We ran r²SCAN+rVV10 on the reaction Si(OH)(OtBu)3 → Si(OH)(OtBu)2* + OtBu* (Si(OH)(OtBu)3 = tris(tert-butoxy)(hydroxy)silane) on clean W(110) (1.13 nm² periodic slab model) (remark: not checked against measurements) and found that its annealed-surface reaction energy, separated reactants to adsorbed products is -3.33 eV. We ran transition-state theory on RPBE with r²SCAN+rVV10's prefactor on Ru_1 on Mo(211) (remark: the same calculation in r2SCAN+rVV10 missed its lab check on barriers; the prefactor is assumed, and may be tenfold off) and found that its adatom-surface atom exchange rate per path at 25 °C is 2.7e-10 s⁻¹, its adatom-surface atom exchange rate per path at 100 °C is 7.2e-06 s⁻¹, its adatom-surface atom exchange rate per path at 250 °C is 0.78 s⁻¹ and its adatom-surface atom exchange rate per path at 400 °C is 490 s⁻¹. When wurtzite GaN with Y on 8.33% of the cation sites (stress-free, one quasi-random Ga44Y4N48 cell) is calculated with r²SCAN+rVV10 (remark: the same calculation in HSE06 missed its lab check), the computed band gap (counting any defect levels) is 2.35 eV. When a near-interface Si DB (back bonds to 2 Si + 1 O) in HfO2/SiO2/Si(001) model 2 (0.5 Å into the Si from interface 4, the lower (001) face of Si against SiO2, total charge 0, reaction: Si• + H2 → Si-H + H) is calculated with r²SCAN + harmonic transition-state theory (remark: one path at one site in one model; the released atom ends up bonded, not free; only H's modes are counted; no tunnelling; the same calculation in HSE06 missed its lab check), the kf,H/kf,D at 125 °C is 4.2, the kf,H/kf,D at 400 °C is 2.8, the deuterium kinetic isotope effect (kH/kD) for the backward reaction at 125 °C is 4.3 and the deuterium kinetic isotope effect (kH/kD) for the backward reaction at 400 °C is 2.4. We ran rev-vdW-DF2 on 3L MoSe2 (AbA CaC AbA) (planes listed from the bottom, A/B/C for anions, vertical displacement field given as D/ε0, positive values point upward, coordinates frozen, lower vacuum potential subtracted from upper, not counting the external field's own drop) (remark: not checked against measurements) and found that its ΔV at D/ε0 = -2 V/nm is -3419.8 mV, its ΔV at D/ε0 = -1 V/nm is -1709.6 mV, its ΔV at D/ε0 = -0.4 V/nm is -683.9 mV, its ΔV at D/ε0 = 0 V/nm is 0.0 mV, its ΔV at D/ε0 = 0.4 V/nm is 683.9 mV and its ΔV at D/ε0 = 1 V/nm is 1709.6 mV. When gaseous Ir(thd)(cod) (cod: 1,5-cyclooctadiene, thd: 2,2,6,6-tetramethyl-3,5-heptanedionato) is calculated with ωB97M-V//PBE0-D3(BJ), the ground-state spin multiplicity (2S+1) is 1. We ran PBEsol ΔSCF on r²SCAN+rVV10 geometries on a C atom (bonded to 3 H and C; one of 2 alike) of intact adsorbed iPrOH on monoclinic HfO2(-111) hydroxylated to 2.3 bridged and 2.3 terminal OH groups/nm² (surface coverage 0.76 nm⁻²) (remark: not checked against measurements) and found that its core-level C 1s binding-energy shift (relative to C bonded to 3 H and C in gaseous iPrOH) is -0.60 eV. When an isolated neutral Ne–In atom pair (lowest-lying state found, central collision (b = 0), energy in the centre-of-mass frame) is calculated with scalar-relativistic MP2 (remark: not checked against measurements), the turning-point distance for a collision energy of 1 eV is 2.102 angstrom, the turning-point distance for a collision energy of 3 eV is 1.792 angstrom, the turning-point distance for a collision energy of 10 eV is 1.487 angstrom, the turning-point distance for a collision energy of 30 eV is 1.237 angstrom, the turning-point distance for a collision energy of 100 eV is 0.972 angstrom and the turning-point distance for a collision energy of 300 eV is 0.720 angstrom. When a Ga atom (bonded to 4 O; to 5 O without the defect; 2.22 Å from the defect) at an O vacancy (charge 0; the missing O was bonded to 2 In and 1 Ga; nearest metals In at 1.7 Å, In at 1.8 Å, Ga at 2.2 Å, In at 3.6 Å and Zn at 3.8 Å) in amorphous In-Ga-Zn oxide (In:Ga:Zn = 10:1:1) is calculated with HSE06 on r²SCAN geometries (remark: such values missed their lab check; a learned potential made the glass; it may ionize in a larger cell), the ⁷¹Ga NMR quadrupolar coupling parameter C_Q is 16.0 MHz. We ran DFT (r2SCAN) on grain-boundary Co in fcc Ir, S11 (113)[1-10] symmetric tilt boundary (ground-state solute position, one solute per 0.86 nm² of boundary) and found that its smallest Co-Ir spacing around the Co solute is 2.53 angstrom, its QTAIM charge of the Co solute is 0.60 e, its Hirshfeld magnetic moment of the cobalt solute is 1.98 μB and its Voronoi cell volume of the Co solute is 14.3 Å3. We ran DFT (r2SCAN) on migration of the gallium interstitial in 2H-AlN (path: the lowest for long-range travel within one plane, charge +1) (remark: not checked against measurements) and found that its Em is 0.34 eV. When the aqueous cleavage of the Si-Ge bond of Si(GeH3)2F-GeH3 (a cluster model of SiGe) by OH⁻ (3 further explicit waters, etchant at 1 mol/L, associative path) is calculated with ωB97M-V/C-PCM//B3LYP-D4 (remark: this method missed its lab check; no saddle was found, so a constrained structure stands in for it), the Gibbs free energy change ΔG on going from the separated reactants to the second TS (Si–Ge scission) at 25 °C is -19.2 kJ/mol. We ran LAK on r²SCAN+rVV10 geometries on S-site-doped 2H-MoS2 (P63/mmc) with an atomic ratio P/(S + P) of 2.08% (7.7×10²⁰ cm⁻³) (non-SOC calculation, bulk layered phase, ordered array of charge-neutral dopants, undoped lattice constants from r2SCAN+rVV10) (remark: the same calculation in HSE06 missed its lab check) and found that its rigid-band optical mass of the undoped host at the same hole density is 0.853 mₑ and its unscreened ħω_p (undoped host, rigid bands, same hole concentration) is 1.11 eV. We ran ωB97M-V/C-PCM//B3LYP-D4 on aqueous Ge–H oxidation of GeF3-H with HO2⁻ as the oxidizing agent (with 3 more explicit water molecules and 1 mol dm⁻³ etchant, oxidation in more than one step, not the most favourable route found) (remark: this method missed its lab check; rough, as a constrained structure stands in for a saddle; ωB97M-V's barriers for Ge and SiGe are far above those from measured etch rates) and found that its maximum Gibbs energy rise from the reactants or any minimum to a later transition state at 25 °C is 125.2 kJ/mol. When the [NiI(H2O)5]⁺ cation in water (octahedral, S = 1) is calculated with ωB97M-V/SMD//B3LYP-D4 with no outer waters, the IAO-derived charge on the nickel atom is 1.33 e, the iodine ligand partial charge from intrinsic atomic orbital analysis is -0.77 e, the average intrinsic atomic orbital (IAO) charge per coordinated water molecule is 0.09 e, the intrinsic atomic orbital (IAO) charge of the most positive hydrogen is 0.435 e and the unpaired spin population on the Ni atom is 1.76. When the reaction Mo(PhEt)2 → C16H19Mo* + H* (by C-H scission, on the surface's metal atoms; Mo(PhEt)2 = bis(ethylbenzene)molybdenum) at a full inhibitor layer of butylphosphonic acid (bound by BuPO3H2 → PC4H10O3* + ½ H2; 5.6 per nm²), less one molecule per cell, on TiN (100), bare (1.78 nm² periodic slab model) is calculated with optB88-vdW//r²SCAN+rVV10 (remark: not checked against measurements; from a constrained structure, not a true saddle), the apparent barrier (transition state vs. separated reactants) is 2.56 eV and the ETS(inhibited) − ETS(uninhibited), each at its best site is 2.67 eV. When the aqueous cleavage of the Si-N bond of Si(NH2)F2-NHSiH3 (a cluster model of silicon nitride) by acid hydrolysis with H3O⁺ (3 further explicit waters, etchant at 1 mol/L, an alternative to the lowest path found, associative path) is calculated with ωB97M-V/C-PCM//B3LYP-D4 (remark: this method missed its lab check; ωB97M-V's Si-N barriers are far below those from measured etch rates), the maximum Gibbs energy rise from the reactants or any minimum to a later transition state at 25 °C is 53.7 kJ/mol. We ran CCSD(T)//ωB97X-D3(BJ) on gaseous aniline and found that its vertical ionization energy is 8.04 eV and its adiabatic ionization energy is 7.71 eV. We ran HSE06-D3(BJ)//r²SCAN+rVV10 with a ωB97M-V cluster correction on the etch step (*O)SiF3 + PF5(g) → *OPF4 + SiF4(g) (PF5 breaking the last Si-O back bond; once the site has reacted with 2 HF) on α-cristobalite SiO2(101) at a single-silanol coverage of 4.9 groups/nm² (lateral cell size: 1.63 nm²) (remark: not checked against measurements) and found that its reactant adsorption energy (negative if bound) is -0.34 eV, its overall reaction energy (isolated reactants to isolated products) is -0.15 eV, its energy change on forming the adsorbed products from the separated reactants is -0.39 eV and its desorption energy of the gas-phase product is 0.24 eV. We ran DFT (LDA) on polar orthorhombic (Pca21) HfO2 with Y on 12.5% of the cation sites, Ce on 6.25% of the cation sites and compensating vacancies on 3.12% of the O sites (stress-free, one quasi-random Hf26Y4Ce2O62 cell, single domain, axis 1 the long one and 3 along the polarization as counted from fluorite) (remark: not checked against measurements; the polar phase is strongly distorted) and found that its elastic constant C11 is 384 GPa, its elastic constant C22 is 416 GPa, its elastic constant C33 is 407 GPa, its elastic constant C23 is 145 GPa, its elastic constant C13 is 128 GPa and its elastic constant C12 is 147 GPa. We ran DD-PBE0 on a substitutional H on an O site in amorphous gallium zinc oxide (Ga/Zn = 5/1) (remark: a learned potential made the glass; not checked against measurements) and found that its standard deviation of the per-H reaction energy for H uptake by the vacancy from H2 gas across sites, charge state 0 when empty, +1 when filled, EF at the conduction band minimum is 0.47 eV and its standard deviation of the per-H reaction energy for H uptake by the vacancy from H2 gas across sites, charge state +2 when empty, +1 when filled, EF at the conduction band minimum is 0.63 eV. When an added Ru atom in a-Hf2Si2O5N2 (charge -1, Fermi level at the gap centre, ⟨lowest-energy site⟩ averaged over the simulation cells) is calculated with PBEsol on r²SCAN geometries (remark: not checked against measurements; a learned potential made the glass), the solution energy referenced to bulk Ru is 3.48 eV and the solution energy relative to a free Ru atom is -4.29 eV. When gaseous Sn(allyl)Me3 (name: (allyl)trimethyltin) is calculated with ωB97X-D3(BJ), the stockholder (Hirshfeld) charge on Sn is 0.51 e, the Hirshfeld charge on the C3H5 (allyl) ligand is -0.14 e and the Hirshfeld charge q(CH3) of each methyl ligand is -0.13 e. When a Ga atom (bonded to 4 O; 2.91 Å from the defect) at an O vacancy holding two H (charge 0; as two H on metals; the missing O was bonded to 3 In and 1 Ga; nearest metals Ga at 1.9 Å, In at 2.2 Å, In at 2.3 Å, In at 2.5 Å and In at 3.4 Å) in amorphous In-Ga-O with In:Ga = 2:1 is calculated with LAK on r²SCAN geometries (remark: such values missed their lab check; a learned potential made the glass), the ⁷¹Ga NMR quadrupolar coupling parameter C_Q is 19.1 MHz.